First-principles data

We ran r²SCAN on ScTiAg4Al2 (P4/mmm, no. 123) and found that its ρλ along the worst axis is 20.1 ×10⁻¹⁶ Ω m².